r2SCAN+rVV10 predicts that orthorhombic intermetallic Co2CuAl3 [Cmmm, no. 65] has a density of states within about 0.2 eV of the Fermi level of 0.553 states/eV per atom.
LDA predicts that trigonal C4SiTi2V [P3m1, no. 156] has a density of states within about 0.2 eV of the Fermi level of 0.373 states/eV per atom.